Calculated properties

According to LDA, Mg2Cd2HgSeTe4 in #8 (remark: doubtful: it includes the strain energy of another functional's geometry) has an E_mix (ref. Cd4HgSeTe4 and Mg4HgSeTe4, both Imm2) of 1.944 meV atom⁻¹.